Computed values

Calculations on monoclinic Pt$_{7}$NiGe$_{2}$Si$_{6}$ (space group #6) with DFT-LDA yield a shortest center-to-vertex distance in the Ni coordination polyhedron of 2.350 angstrom and a first-shell Ni bond distance (max.) of 2.862 angstrom.

Calculations on monoclinic PdNiGe$_{2}$ (space group #14) with DFT (PBE) yield a shortest center-to-vertex distance in the Ni coordination polyhedron of 2.399 angstrom and a first-shell Ni bond distance (max.) of 2.946 angstrom.

Calculations on monoclinic ScNbNi$_{2}$ (space group #6) with DFT (PBE) yield a shortest center-to-vertex distance in the Ni coordination polyhedron of 2.619 angstrom and a first-shell Ni bond distance (max.) of 3.053 angstrom.

With DFT (PBE), we obtain for monoclinic PtNi$_{3}$Si$_{4}$ (space group #6) a shortest center-to-vertex distance in the Ni coordination polyhedron of 2.262 angstrom and a first-shell Ni bond distance (max.) of 2.799 angstrom.